DFT results

DFT-r2SCAN gives a (10-2) slab of monoclinic Mg4MnN6Ta (C2/m, monoclinic) a specific surface energy of 0.87 J m-2.
r²SCAN+U+rVV10 gives monoclinic AgP2S6Y (Cc, monoclinic) a mass per unit volume of 3.30 g/cm^3 and a formation energy with respect to competing phases of 5 meV/atom.
r²SCAN's bands and phonons, by Fröhlich's formula gives CaFe2O4-type CaGa2O4 a Fröhlich α (electron or hole, whichever is larger) with r2SCAN phonons of 4.9.
DFT-r2SCAN predicts that Fe3Co8Si5 (Pm-3m) has a computed band gap E_g of 0.00 eV.
DFT-r2SCAN gives the (210) surface of Fe2CoGe (F-43m) a specific surface energy of 2.01 J m-2.
r²SCAN+rVV10 gives rhombohedral Al3As5Ba3 (R-3c, rhombohedral) a bulk modulus K of 40 GPa.
G0W0 with spin-orbit coupling predicts that cubic Ba2HfO6Sn (Fm-3m, cubic) has a computed band gap E_g of 6.35 eV.
r²SCAN+D4 predicts that orthorhombic Ge2H2Si5 (Cmcm, orthorhombic) has an average volume per atom of 18.4 Å3/atom.
DFT-r2SCAN predicts that orthorhombic SiY (Pnma, orthorhombic) has an average volume per atom of 21.7 Å3/atom.
DFT-HSE06 gives rhombohedral Al4C7Si4 (R-3m, rhombohedral) a computed band gap E_g of 1.64 eV.
r²SCAN+rVV10 predicts that IrBe2Al (Fm-3m) has a mass per unit volume of 9.03 g/cm^3, a formation energy with respect to competing phases of 311 meV/atom, a cohesive energy of 5.19 eV atom⁻¹ and a Fermi-level density of states of 0.33 per eV per atom.
r²SCAN+rVV10 gives tetragonal Ac5AgS4 (P4/mmm, tetragonal) an average volume per atom of 29.4 Å3/atom.
DFT-HSE06 gives rhombohedral AgO2Y (R-3m, rhombohedral) a computed E_g (direct) of 3.78 eV and a computed band gap with SOC of 2.66 eV.
DFT-r2SCAN predicts that Zr2Se3S3 (Pm) has a net magnetization of 0.00 μB per atom.
DFT-r2SCAN predicts that triclinic AuO6Y3 (P-1, triclinic) has an enthalpy of formation of -3.00 eV atom⁻¹.
r²SCANh gives Ag23GaBAs7S32 (Cm) an enthalpy of formation of -0.20 eV atom⁻¹.
DFT-r2SCAN predicts that Rh2Ir2Pt4P3 (I41md) has a net magnetization of 0.00 μB per atom.
DFT-r2SCAN gives Mg15Ti16RuO48 (R3) a mass per unit volume of 4.05 g/cm^3 and a cohesive energy of 6.21 eV atom⁻¹.
DFT-r2SCAN predicts that orthorhombic CeO8Th3 (Pmmm, orthorhombic) has a shear modulus of 88 GPa and an E of 231 GPa.
DFT-HSE06 predicts that trigonal Cu2ScSe2Te2Y (P3m1, trigonal) has a computed E_g (direct) of 1.73 eV, a computed band gap with SOC of 1.20 eV, a mass per unit volume of 5.57 g/cm^3 and a formation energy with respect to competing phases of 62 meV/atom.
DFT-r2SCAN gives rhombohedral O8PbRh4 (R-3m, rhombohedral) a mass per unit volume of 6.63 g/cm^3, a formation energy with respect to competing phases of 97 meV/atom, a cohesive energy of 4.55 eV atom⁻¹ and a Fermi-level density of states of 0.37 per eV per atom.
DFT-HSE06 predicts that orthorhombic GeN2Zn (C222, orthorhombic) has an enthalpy of formation of -0.23 eV atom⁻¹.
DFT-r2SCAN predicts that orthorhombic GaGeY2 (Cmcm, orthorhombic) has a net magnetization of 0.00 μB per atom.
DFT-r2SCAN gives monoclinic BaO10V4 (C2/m, monoclinic) an enthalpy of formation of -2.75 eV atom⁻¹.